First-principles data

Task: estimate the PBEsol, from the optical spectrum result for Ti2Al7C in R-3m, #166 (wavelength: 633, thickness: 10).
Answer: Drude plasma energy ħω_p 6.26 eV

Q: What does r²SCAN give for SnO in P21/c?
A: The highest hole effective mass in any crystal direction is 1.59 m_e, the energy separation between the highest and second-highest valence bands at the VBM k-point is 1.42 eV, the minimum energy separation to the next conduction band for states near the CBM is 0.90 eV, the minimum splitting between the top two valence bands near the VBM is 1.01 eV, the smallest electron effective mass parallel to the layers from r²SCAN is 0.34 m_e and the in-plane electron effective mass anisotropy m*_max/m*_min (r2SCAN) is 1.9.

Q: What does r2SCAN+rVV10 give for gamma-PdCl2?
A: The density is 4.53 g cm⁻³ and the atomization energy per atom is 3.07 eV per atom.
Measurements on PdCl2 (orthorhombic, Pnnm) find a density of 4 g/cm³ (291 K). Measurements on PdCl2 (phase not stated) find a cohesive energy of 2.83 eV per atom (heats of formation).

Task: estimate the r2SCAN+D4 result for Br5Cl in C2, #5.
Answer: formation enthalpy -0.03 eV per atom